CHNH adsorbed on the Ru (0001) facet by rev-vdW-DF2 (remark: this method missed its lab check) -> formation energy (against CH4(g), NH3(g) and H2(g)) 0.60 eV